DFT results

Q: What does DFT (r2SCAN) give for orthorhombic Cs<sub>3</sub>InSn<sub>4</sub> (Cmcm)?
A: The magnetization M is 0.0 Bohr magnetons per atom.

Q: What does DFT-PBE give for elpasolite Cs<sub>2</sub>NaLuCl<sub>6</sub>?
A: The magnetization M is 0.0 Bohr magnetons per atom.

Q: What does DFT-PBE give for TmMg2 (P63/mmc) (remark: 4f moments left out)?
A: The magnetization M is 0.0 Bohr magnetons per atom.

Task: estimate the DFT (r2SCAN) result for rhombohedral NbSeBr (R3m).
Answer: magnetization M 0.0 Bohr magnetons per atom

Task: estimate the DFT (r2SCAN) result for tetragonal Mn<sub>2</sub>ZnP<sub>2</sub> (P-4m2).
Answer: magnetization M 0.0 Bohr magnetons per atom

Q: What does r²SCAN+rVV10 give for monoclinic Ag<sub>2</sub>HgSnS<sub>4</sub> (Pc)?
A: The magnetization M is 0.0 Bohr magnetons per atom.

Task: estimate the DFT (r2SCAN) result for rhombohedral AgAcO<sub>2</sub> (R-3m).
Answer: magnetization M 0.0 Bohr magnetons per atom

Q: What does r²SCAN+rVV10 give for cadmium(II) telluride (CdTe)?
A: The magnetization M is 0.0 Bohr magnetons per atom.

Task: estimate the DFT (r2SCAN) result for trigonal ZnTh<sub>3</sub>P<sub>2</sub>N<sub>8</sub> (P-3).
Answer: magnetization M 0.0 Bohr magnetons per atom

Q: What does DFT (r2SCAN) give for orthorhombic EuAu<sub>2</sub> (Imma)?
A: The magnetization M is 2.3 Bohr magnetons per atom.

Task: estimate the DFT (r2SCAN) result for hexagonal CsRbS (P6<sub>3</sub>/mmc).
Answer: magnetization M 0.0 Bohr magnetons per atom

Task: estimate the r²SCAN+rVV10 result for cubic Rb<sub>2</sub>HgTe (Fm-3m).
Answer: magnetization M 0.0 Bohr magnetons per atom

Task: estimate the DFT (r2SCAN) result for Rb2CuP (Cmcm).
Answer: magnetization M 0.0 Bohr magnetons per atom

Task: estimate the DFT (r2SCAN) result for triclinic K<sub>3</sub>RuO<sub>4</sub> (P-1).
Answer: magnetization M 0.0 Bohr magnetons per atom

Task: estimate the DFT-PBE result for orthorhombic PrOs<sub>4</sub>Si<sub>2</sub> (Cmmm) (remark: 4f moments left out).
Answer: magnetization M 0.0 Bohr magnetons per atom

Q: What does DFT-PBE give for tetragonal LaB<sub>2</sub>C<sub>2</sub> (I4/mcm)?
A: The magnetization M is 0.0 Bohr magnetons per atom.

Q: What does DFT (r2SCAN) give for orthorhombic KScBr<sub>4</sub> (Pmmn)?
A: The magnetization M is 0.0 Bohr magnetons per atom.

Task: estimate the r²SCAN+rVV10 result for tetragonal ordered CoI<sub>1.5</sub>Cl<sub>0.5</sub> (P4<sub>2</sub>nm).
Answer: magnetization M 0.0 Bohr magnetons per atom

Q: What does optB86b-vdW give for Tm(OH)3 (R3c) (remark: 4f moments left out)?
A: The magnetization M is 0.0 Bohr magnetons per atom.

Task: estimate the DFT-PBE result for EuAu2In (Cmcm).
Answer: magnetization M 0.0 Bohr magnetons per atom

Q: What does DFT-PBE give for triclinic MoCl<sub>3</sub>·H<sub>2</sub>O (P-1)?
A: The magnetization M is 0.0 Bohr magnetons per atom.

Task: estimate the r²SCAN+rVV10 result for orthorhombic Rb<sub>2</sub>LiSb (Cmcm).
Answer: magnetization M 0.0 Bohr magnetons per atom

Q: What does DFT (r2SCAN) give for hexagonal Hf<sub>2</sub>Zr<sub>3</sub>Ge<sub>3</sub> (P6<sub>3</sub>/mcm)?
A: The magnetization M is 0.0 Bohr magnetons per atom.

Q: What does hybrid DFT (HSE06) give for triclinic barium disulfate (BaS<sub>2</sub>O<sub>7</sub>) (P-1)?
A: The magnetization M is 0.0 Bohr magnetons per atom.

Q: What does DFT (r2SCAN) give for tetragonal LuPaO<sub>4</sub> (I4<sub>1</sub>/amd)?
A: The magnetization M is 0.0 Bohr magnetons per atom.

Task: estimate the r²SCAN+rVV10 result for monoclinic Se<sub>4</sub>S<sub>5</sub> (C2).
Answer: magnetization M 0.0 Bohr magnetons per atom

Task: estimate the DFT (r2SCAN) result for orthorhombic B<sub>3</sub>O<sub>4</sub>F (Cmc2<sub>1</sub>).
Answer: magnetization M 0.0 Bohr magnetons per atom

Task: estimate the DFT (r2SCAN) result for SmScP2 (R-3m) (remark: 4f moments left out).
Answer: magnetization M 0.0 Bohr magnetons per atom

Q: What does r²SCAN+rVV10 give for orthorhombic CuZn(OH)<sub>2</sub>F<sub>2</sub> (Fdd2)?
A: The magnetization M is 0.0 Bohr magnetons per atom.

Q: What does rev-vdW-DF2 give for orthorhombic LuSCl (Pmmn)?
A: The magnetization M is 0.0 Bohr magnetons per atom.

Task: estimate the DFT-PBE result for orthorhombic ThNi (Pnma).
Answer: magnetization M 0.0 Bohr magnetons per atom

Task: estimate the DFT (r2SCAN) result for trigonal CuHf<sub>3</sub>Se<sub>6</sub> (P-31m).
Answer: magnetization M 0.0 Bohr magnetons per atom